Calculated properties

formula & symmetry & system & functional & remark & result \\
\hline
initially bare α-quartz SiO2(0001), closed by siloxane bridges, after replacing 1.4 O per nm² by S & - & surface unit cell of 1.44 nm² & r²SCAN+rVV10 & from a provisional projection & mean S-Si ICOHP for added S bonded to 2 Si -7.64 eV; ICOBI bond index of the S–Si bonds, averaged over added S with Si coordination number 2 0.94 \\
gas-phase Al(CH3)2Cl···SiH(CH3)3 adduct formed prior to ligand exchange to AlH(CH3)2 and SiCl(CH3)3 & - & singlet spin state & r²SCAN-D4//ωB97X-D3(BJ) & not checked against measurements & relative enthalpy ΔH at 298 K (isolated reactants taken as zero) -40.9 kJ/mol \\
C & Fd-3m & Ag on C's site, charge -2, spin 1/2, about Cs symmetry, nucleus: C with 4 C at 1.52 to 1.55 Å, 5.34 Å from the atom with the most spin, mean of 2 alike & PBEsol on HSE06 geometries & - & isotropic ¹³C hyperfine coupling constant 23.7 MHz; b(¹³C) (where A∥ = a + 2b) 1.85 MHz; net spin within the atom's Voronoi cell 0.016 electrons \\
amorphous indium-gallium oxide (3:1 In:Ga) & - & In atom (bonded to 5 O; to 6 O without the defect; 2.24 Å from the defect) at an O vacancy holding one H (charge -1; as H on metal; the missing O was bonded to 4 In; nearest metals In at 1.7 Å, In at 2.3 Å, In at 2.4 Å, In at 2.7 Å and In at 3.2 Å) & HSE06 on r²SCAN geometries & such values missed their lab check, which had only other elements; a learned potential made the glass; it may ionize in a larger cell; metals trap two of the electrons, and in HSE06 such forms are almost never as stable as charge +1 & C_Q (e²qQ/h) of ¹¹⁵In 165 MHz \\
hafnium dioxide (HfO2) & Pca21, No. 29 & Y–vacancy complex (Y_Hf–v_O), charge 0, spin 1/2, on the O site with 3 Hf at a mean 2.10 Å, about C1 symmetry, nucleus: Hf with 7 O at 2.04 to 2.26 Å, 3.51 Å from the atom with the most spin & r²SCAN on HSE06 geometries & hardly checked against measurements for such a metal; the electron may be partly the host's own; the orbital term is left out, and may be large; the isotropic part lacks core polarization & Hf-177 isotropic HFCC 20.1 MHz; ¹⁷⁷Hf anisotropic hyperfine parameter b (A∥ = a + 2b) 0.59 MHz \\
P21/c Hf0.5Zr0.5O2 with 12.5% of the cations replaced by Ce & - & +2% biaxial strain relative to the polar phase's (001) plane, lowest-energy orientation for this phase, one Hf14Zr14Ce4O64 SQS cell & DFT (LDA) & not checked against measurements & ΔE vs. polar Pca21 film -48.6 meV per formula unit \\
the reaction SiH2I2* → SiHI2* + H* on Si-terminated C54-TiSi2(111) precovered with 15.4 F per nm² & - & 1.36 nm² cell & optB88-vdW//rev-vdW-DF2 & the same calculation in rev-vdW-DF2 missed its lab check on clean surfaces' barriers; the layer has a lower arrangement that the search missed; the surface itself rearranges; counts from the reactant's rearranged layer; the top may be too high, as its layer is in a higher form than the reactant's; may include a further rebuilding of the surface & apparent activation energy relative to the gas-phase reactant 0.67 eV \\
aluminium oxide (Al2O3) & - & recoiling Al atom, corundum structure, PKA coordinated by 6 O, 190-atom supercell at 0 K, recoil direction [0.22 -0.47 0.25 1], 41° from the direction to a bonded neighbor, impact parameter 0.7 Å with the Al atom 2.6 Å ahead, single trajectory, PKA energy 39.1 eV & PBEsol on r²SCAN geometries & not checked against measurements & trajectory maximum of E_pot − E_pot(perfect crystal) 24.74 eV \\